Calculated properties

reaction AlH3(N(CH3)3)* → AlH3* + N(CH3)3* on Al-terminated RuAl(100) precovered with 22.3 Ru per nm², periodic surface cell of 1.07 square nanometres
functional: rev-vdW-DF2
remark: the layer has a lower arrangement that the search missed; the program warned about an electronic state; the layer is metastable
r(Al···N) of the scissile bond in the transition structure: 2.66 Å
transition-state imaginary-mode wavenumber with immobile slab atoms, sign dropped: 108 cm^-1
net Bader charge of the adsorbate at the transition state: 0.48 e
ΔZPE‡ (forward): -0.08 eV

the reaction AlH3(N(CH3)3)* → AlH3* + N(CH3)3* on Al/Ni-terminated NiAl(110) precovered with 1.2 iPr-dad per nm², 1.64 nm² cell, iPr-dad: 1,4-diisopropyl-1,4-diazabutadiene
functional: rev-vdW-DF2
remark: the barrier may be too high, as the path starts above the reactants' lowest state
r(Al···N) of the scissile bond in the transition structure: 3.42 Å
transition-state imaginary-mode wavenumber with immobile slab atoms, sign dropped: 10 cm^-1
net Bader charge of the adsorbate at the transition state: -0.02 e
ΔZPE‡ (forward): -0.11 eV